Simulation summary

crystal, symmetry, case, method, remark, average S-site bond length (first coordination sphere) [Å]
AuBiS2, P3m1, using the AuBiSe2 cell parameters, PBEsol, doubtful, 2.705
Ge2Sb2S5, Cm, -, r2SCAN, -, 2.798
Ni3Cd3S4, Pm, -, PBEsol, -, 2.652